Computed values

| compound | space group | theory | calculated widest gap near the Fermi level [eV] | calculated gap between filled and empty levels [eV] | measured |
|---|---|---|---|---|---|
| Zn₂SeTe | #156 | PBE0 | 2.222 | 2.222 | ZnSe0.5Te0.5 (alloy, F-43m): band gap 2.12 eV |